First-principles data

Formula & Symmetry & Theory & Heat of formation [eV per atom] \\
\hline
DyAl3 & Pm-3m & mBEEF & -0.42 \\